Computed values

Formula  Symmetry  Case  Method  Remark  Result  experiment
SnCdSe₂ (tin cadmium selenide)  #166  constrained to the SnHgSe₂ lattice  GGA-PBEsol  doubtful  DOS within ~0.2 eV of EF 0.103 states/eV per atom  -
IrPdSi₂ (iridium palladium silicide)  #26  -  rSCAN  -  DOS within ~0.2 eV of EF 0.187 states/eV per atom  -
HfTiN₂ (hafnium titanium nitride)  #187  -  LDA  -  DOS within ~0.2 eV of EF 0.264 states/eV per atom  -
CoTiF₆ (cobalt titanium fluoride)  #225  constrained to the CoZrF₆ lattice  r²SCAN  doubtful: the run may have ended in a false, metastable or unconverged electronic or spin state  DOS within ~0.2 eV of EF 0.953 states/eV per atom  -
Ti₃Pd₃GeSi₂  #189  under biaxial strain of -1.2% in the (0001) plane  GGA-PBEsol  -  DOS within ~0.2 eV of EF 0.544 states/eV per atom; energy relative to the unstrained structure 3.827 meV/atom; mean biaxial stress (tension positive) -3.025 GPa  -
Mn₂Co₄GaGe (manganese cobalt gallium germanide)  #166  -  LDA  -  DOS within ~0.2 eV of EF 0.432 states/eV per atom; degree of spin polarisation around EF 77.89 %; maximum spin magnetic moment on a single atom 3.074 Bohr magnetons  -
TiZrPTe2  -  sheet  rev-vdW-DF2  -  DOS within ~0.2 eV of EF 0.437 states/eV per atom  -
MoReS3Se  P3m1  -  LDA  -  DOS within ~0.2 eV of EF 0.589 states/eV per atom; maximum spin magnetic moment on a single atom 0.000 Bohr magnetons  -
Mo-Co compound Mo₄Co₃  #146  pressurized to 10 GPa  LAK  -  DOS within ~0.2 eV of EF 0.686 states/eV per atom; degree of spin polarisation around EF -33.99 %; maximum spin magnetic moment on a single atom 1.602 Bohr magnetons  -
Ni₃In₂S₂ shandite  -  -  r²SCAN  -  DOS within ~0.2 eV of EF 0.411 states/eV per atom  -
WMo2  P-3m1  +1% biaxial strain in the (0001) plane, other dimensions held  LDA+SOC  -  DOS within ~0.2 eV of EF 0.586 states/eV per atom; average electron speed at the Fermi level 7.089 10⁵ m/s  -
Hf2CN  R-3m  +0.5% uniaxial strain along [100]  GGA-PBE  -  DOS within ~0.2 eV of EF 0.226 states/eV per atom; average electron speed at the Fermi level 8.837 10⁵ m/s; energy relative to the unstrained structure 0.395 meV/atom; σ (uniaxial, tension positive) 2.158 GPa  -
LaAu₃SiAl  #10  uniaxial strain ε = -1.5% along [100]  optB88-vdW  -  DOS within ~0.2 eV of EF 0.389 states/eV per atom; energy relative to the unstrained structure 1.511 meV/atom; σ (uniaxial, tension positive) -1.707 GPa  -
cubic Heusler Mn₃Ga  -  uniaxial strain ε = +4.5% along [110]  r²SCAN  -  DOS within ~0.2 eV of EF 0.711 states/eV per atom; average electron speed at the Fermi level 2.789 10⁵ m/s; degree of spin polarisation around EF -11.46 %; maximum spin magnetic moment on a single atom 3.410 Bohr magnetons  unstrained Mn3Ga (D0_22, I4/mmm): ordered moment = 3.29 μB (for Mn, 2b site, total magnitude, tilted 21 deg from c-axis, neutron diffraction)
HfSc₃N₄ (hafnium scandium nitride)  #221  uniaxial strain ε = +1.5% along [001]  WC  -  DOS within ~0.2 eV of EF 0.150 states/eV per atom  -
Ni-Mg compound NiMg  #221  -  RPBE  -  DOS within ~0.2 eV of EF 0.587 states/eV per atom  -